{"compound": "Zr2CoGa", "space_group": "No. 11", "system": "(010) surface plane, 7.5 Å thick film", "method": "r²SCAN+rVV10", "density of electronic states g(E) within roughly 0.2 eV on either side of the Fermi level [states/eV per atom]": 0.879}
{"compound": "Mg2IrAl3", "space_group": "No. 194", "system": "(10-10) surface plane, 4.5 Å thick film", "method": "r²SCAN+D3(BJ)-ATM", "density of electronic states g(E) within roughly 0.2 eV on either side of the Fermi level [states/eV per atom]": 0.544}
{"compound": "CsCl-type CaPd", "space_group": "No. 221", "system": "(110) surface plane, 7.4 Å thick film", "method": "r²SCAN-L", "remark": "doubtful", "density of electronic states g(E) within roughly 0.2 eV on either side of the Fermi level [states/eV per atom]": 0.369}
{"compound": "CaZn3Ga", "space_group": "No. 107", "system": "(100) surface plane, 8.3 Å thick film", "method": "DFT (r2SCAN)", "density of electronic states g(E) within roughly 0.2 eV on either side of the Fermi level [states/eV per atom]": 0.373}
{"compound": "LaZrPd2", "space_group": "No. 123", "method": "r²SCAN-L", "density of electronic states g(E) within roughly 0.2 eV on either side of the Fermi level [states/eV per atom]": 0.936, "mean Fermi velocity ⟨v_F⟩ [10⁵ m/s]": 3.784}
{"compound": "AuAl", "space_group": "P4/nmm", "system": "(001) surface, 21.0 Å film", "method": "DFT-PBEsol", "density of electronic states g(E) within roughly 0.2 eV on either side of the Fermi level [states/eV per atom]": 0.259}
{"compound": "LaZnAl", "space_group": "C2/m", "system": "(100) surface, 7.6 Å film", "method": "DFT-PBEsol", "density of electronic states g(E) within roughly 0.2 eV on either side of the Fermi level [states/eV per atom]": 0.872}
{"compound": "Ir3Pt", "space_group": "No. 123", "system": "(110) surface plane, 9.6 Å thick film", "method": "DFT (r2SCAN)", "density of electronic states g(E) within roughly 0.2 eV on either side of the Fermi level [states/eV per atom]": 1.187}
{"compound": "Ti2Ru3Ni2Al3", "space_group": "No. 12", "method": "DFT (r2SCAN)", "density of electronic states g(E) within roughly 0.2 eV on either side of the Fermi level [states/eV per atom]": 0.536}
{"compound": "YScSb", "space_group": "No. 129", "system": "(100) surface plane, 8.6 Å thick film", "method": "HSE03", "density of electronic states g(E) within roughly 0.2 eV on either side of the Fermi level [states/eV per atom]": 0.951}
{"compound": "LaSc2Ga4", "space_group": "No. 71", "system": "(100) surface plane, 8.1 Å thick film", "method": "DFT (r2SCAN)", "density of electronic states g(E) within roughly 0.2 eV on either side of the Fermi level [states/eV per atom]": 0.849}
{"compound": "MgNi5", "system": "(010) film, about 11 Å thick, with Au for the outermost Ni", "method": "hybrid DFT (HSE06)", "density of electronic states g(E) within roughly 0.2 eV on either side of the Fermi level [states/eV per atom]": 0.319, "spin polarisation in the vicinity of the Fermi level [%]": -20.93, "maximum local spin moment [μB]": 0.898}